Calculated properties

PET-OMAD-S (machine-learned potential) run on Mg5ZnTe6 (P31m) finished: mean atomic volume = 32.4 A^3/atom